## ordered PbS0.75Se0.25 in P-1, neutral selenium-on-sulfur antisite (site 2 of 4), simulation box of 32 atoms
r2SCAN results
mean outward shift of the defect site's first shell of neighbours: 0.055 Å
largest shift of a host atom: 0.066 Å

## Mg3Zr in P63/mmc, neutral Zr vacancy, 24-atom cell
r2SCAN results
mean outward shift of the defect site's first shell of neighbours: -0.017 Å
largest shift of a host atom: 0.107 Å